First-principles data

Task: estimate the rev-vdW-DF2 result for orthorhombic Ta₄NbMo₂ (Cmmm, #65) (remark: doubtful: it includes the strain energy of another functional's geometry).
Answer: energy relative to the composition-weighted average of Ta₄Nb₃ and Ta₄Mo₃ in their P6/mmm forms -1.574 meV atom⁻¹